Calculated properties

r²SCAN+rVV10 gives the Nb_Sn^{0} defect in Sn4NbTi [No. 140] (periodic cell with 24 atoms) a density of states N(E) averaged over approximately EF ± 0.4 eV of 0.563 states/eV per atom.

r2SCAN meta-GGA gives Sn2Ni3Sb(1 1 0) [No. 63] (slab thickness = 11.8 Å) an average nearest-neighbor distance of 2.532 Å, a vertical distance between the film's topmost and bottommost nuclei of 9.926 Å and a minimum interatomic distance of 2.507 Å.

r2SCAN meta-GGA gives the Cd_Ga defect (site 2 of 2) in AlGa2B2As5 [No. 160] (1 out of 6) a calculated E_LUMO − E_HOMO of 0.000 eV.

r2SCAN meta-GGA gives a neutral Ni vacancy (next to 5 Cu and 3 Ni) in Sc2Ni5Cu5 [Pmmm] (24-atom cell) a density of states N(E) averaged over approximately EF ± 0.4 eV of 0.677 states/eV per atom.

DFT (PBEsol) gives a neutral Rb interstitial in Rb2Te5 [C2/m] (28-atom cell, Rb-rich) (remark: doubtful) a defect formation energy of 0.0 eV.

HISS predicts that orthorhombic CuSrO2 has a density of states N(E) averaged over approximately EF ± 0.4 eV of 0.111 states/eV per atom.

PET-OMat-S (machine-learned potential) predicts that Li2MgZnN2 [R3m] has a formation energy of -0.5 eV/atom.

r2SCAN meta-GGA gives the V_Mn^{0} defect in AlMn4Hf [No. 216] (periodic cell with 24 atoms) (remark: doubtful) a density of states N(E) averaged over approximately EF ± 0.4 eV of 0.812 states/eV per atom, a spin polarisation near the Fermi level of -17.79 %, a M_tot per cell of 16.11 μB and a largest local spin magnetic moment μ_spin of 2.746 μB.

PET-OMat-S (machine-learned potential) gives the Al_Zn defect in Nb2TiZnO8 [No. 3] (1 out of 4) an energy of substitution of -3.5 eV.

DFT (PBEsol) gives the Sn_In defect in InPd2Np2 [No. 127] (1 out of 6) (remark: not the ground state) a density of states N(E) averaged over approximately EF ± 0.4 eV of 2.897 states/eV per atom, a spin polarisation near the Fermi level of 78.85 %, a M_tot per cell of 46.82 μB and a largest local spin magnetic moment μ_spin of 3.426 μB.

PET-OMat-S (machine-learned potential) gives AlCo2Si(1 1 0) [No. 225] (slab thickness = 5.9 Å) a γ_surf of 1.5 J/m2.

vdW-DF-cx gives the V_Pt^{0} defect in PtK2Te2 [No. 12] (35-atom supercell, referenced to the pure elements) (remark: doubtful: it includes the strain energy of another functional's geometry) a defect formation energy of 1.3 eV.

DFT-LDA gives the Zr_Ga defect (4-fold site) in Ga2Ca2O5 [No. 46] (1 out of 8) (remark: doubtful: it includes the strain energy of another functional's geometry) an energy of substitution of -1.5 eV.

DFT-LDA gives a neutral S-on-Sn antisite in TiSnS2Se2 [P-3m1] (54-atom cell, from the pure elements) (remark: doubtful: it includes the strain energy of another functional's geometry) a defect formation energy of 1.5 eV.

HSE06 hybrid DFT gives Rh3Ta(0001) [No. 194] (slab thickness = 13.3 Å) (remark: doubtful: it includes the strain energy of another functional's geometry) a γ_surf of 2.7 J/m2.

HSEsol predicts that the Pb_Bi defect in BiPt2Se3 [No. 166] (1 out of 4) has a density of states N(E) averaged over approximately EF ± 0.4 eV of 0.344 states/eV per atom.

r2SCAN meta-GGA gives the Mg_Pd defect (site 2 of 3) in tetragonal palladium monosulfide (1 out of 16) an energy of substitution of -1.5 eV.

HSE06 hybrid DFT gives the V_Ge^{0} defect (site 2 of 2) in Rh4MgGe6 [No. 121] (periodic cell with 33 atoms) a density of states N(E) averaged over approximately EF ± 0.4 eV of 0.216 states/eV per atom.

HSE06 hybrid DFT gives the (010) surface of SrTlO2Br [P21/m] (8.7 Å film) a calculated lowest direct bandgap of 3.510 eV.

AM05 predicts that Ga substituting for Rh in CaRhN [P42/mmc] (1 in 8) (remark: doubtful: it includes the strain energy of another functional's geometry) has an energy of substitution of 0.4 eV.

HSE06 hybrid DFT gives dibarium germanate(0 0 1) [No. 139] (slab thickness = 19.4 Å) a γ_surf of 0.3 J/m2.

optPBE-vdW gives a sheet of OsOF3 [No. 63] (N = 2 layers) (remark: doubtful) a density of states N(E) averaged over approximately EF ± 0.2 eV of 0.153 states/eV per atom.

r2SCAN meta-GGA predicts that the N_O defect (4-fold site) in Zr2BiNaO6 [No. 146] (1 out of 18) (remark: doubtful) has a calculated maximum gap around the Fermi energy of 1.950 eV.

MS1 predicts that V4AlGa [Cmmm] has a density of states N(E) averaged over approximately EF ± 0.4 eV of 0.894 states/eV per atom.